We ran DFT (PBE) on PuScNi3Ga (P-3m1) and found that its net magnetization is 0.00 Bohr magnetons per atom.
We ran DFT (r2SCAN) on tetragonal Zr5ZnGa2 (I4/mcm) and found that its net magnetization is 0.35 Bohr magnetons per atom.
We ran DFT (PBE) on tetragonal TiTaVO6 (P42nm) and found that its net magnetization is 0.22 Bohr magnetons per atom.
We ran hybrid DFT (HSE06) on hexagonal KLiWO4 (P63) and found that its net magnetization is 0.00 Bohr magnetons per atom.
When CsLiMoO4 (F-43m) is calculated with hybrid DFT (HSE06), the net magnetization is 0.00 Bohr magnetons per atom.
We ran DFT (r2SCAN) on monoclinic Cu3Ni2SbO6 (C2/m) and found that its net magnetization is 0.00 Bohr magnetons per atom.
We ran DFT (r2SCAN) on MgNiZn2 (Fm-3m) and found that its net magnetization is 0.00 Bohr magnetons per atom.
We ran r2SCAN+rVV10 on cubic Cs2ReCl6 (Fm-3m) and found that its net magnetization is 0.00 Bohr magnetons per atom.
We ran r2SCAN+rVV10 on cubic VC and found that its net magnetization is 0.00 Bohr magnetons per atom.
When orthorhombic Lu2MgTiO6 (Pmc21) is calculated with r2SCANh, the net magnetization is 0.00 Bohr magnetons per atom.
We ran DFT (r2SCAN) on tetragonal Cs2AgCuF5 (I4mm) and found that its net magnetization is 0.00 Bohr magnetons per atom.
When Dy3ScS6 (R-3) is calculated with DFT (r2SCAN) (remark: 4f moments left out), the net magnetization is 0.00 Bohr magnetons per atom.
We ran r2SCAN+U+rVV10 on CrMoCl6 (Fdd2) and found that its net magnetization is 0.75 Bohr magnetons per atom.
When hexagonal Mn3Ir (P63/mmc) is calculated with DFT (r2SCAN), the net magnetization is 1.00 Bohr magnetons per atom.
We ran DFT (r2SCAN) on tetragonal PaZrAs2 (P4/nmm) and found that its net magnetization is 0.00 Bohr magnetons per atom.
We ran r2SCAN+rVV10 on orthorhombic Cs3Pd2Pb10 (Amm2) and found that its net magnetization is 0.00 Bohr magnetons per atom.